DFT results

Within Boltzmann equation in the hybrid HSE06, BiInTe2 (R-3m, no. 166) (remark: without scattering by electrons) is found to have a κL anisotropy (max/min) at room temperature from the HSE06 phonon BTE of 1.40, a lowest principal lattice thermal conductivity (LTC) at room temperature from an HSE06 phonon BTE calculation of 0.75 W/(m K) and an average lattice thermal conductivity at room temperature (HSE06) of 0.948 W/(m K).
K3O4Sb (P2/c, no. 13) was studied in r2SCANh, where its high-frequency dielectric constant ε∞ equals 2.92, its lowest optical phonon frequency at Γ equals -45 cm⁻¹ and its highest optical phonon frequency for q → 0 including the nonanalytic term equals 656 cm⁻¹.
C2OTi6 (P42/mnm, no. 136) was studied in r2SCAN, where its E_f equals -1.2 eV atom⁻¹.
Within r2SCAN+rVV10, the (001) surface of C8N2F4 (P212121) is found to have a specific surface energy of 0.1 J m⁻².
Within PBEsol, CuGa3Ti5 (P63/mcm, no. 193) (wavelength: 555, thickness: 200) is found to have a lowest plasma energy ħω_p over all polarisations of 2.03 eV, an intermediate principal plasma energy normalized to the largest of 0.50, a reflectance R at λ = 555 nm of 47 %, a plasmonic figure of merit −ε′/ε″ at 555 nm of 0.00, a color coordinate L* of 74 and an a* (redness/greenness) of 1.
double perovskite BiLaO6Sr2 was studied in HSE06, where its calculated direct gap Eg^dir equals 3.87 eV and its calculated band gap including spin-orbit coupling equals 3.49 eV.
Within r2SCAN, Ca5Ga2As6 (Pbam) is found to have an E_f of -1.1 eV atom⁻¹.
Ca3P4Si2 (P21/c, no. 14) was studied in r2SCAN's bands fitted to HSE06's (with spin-orbit coupling), where its bandgap of the input band structure (HSE06 with SOC) equals 1.49 eV.